According to DFT-PBEsol, Pb8Cd2Se3STe6 [Pm] (remark: doubtful: the cells may differ in a second way, such as a distortion that only some of them made, so their differences needn't come from the stated change) has an effective mass of electrons of 0.61 mₑ.

According to r2SCAN+rVV10, MnCaCl4 [P2/m] (remark: doubtful) has an effective mass of electrons of 1.77 mₑ.

According to LDA+U, SnPbO3 [Pm-3m] (at the lattice parameters of PbTiO3) has an effective mass of electrons of 0.28 mₑ.

According to LDA+SOC, SO2 [Aea2] has an effective mass of electrons of 2.47 mₑ.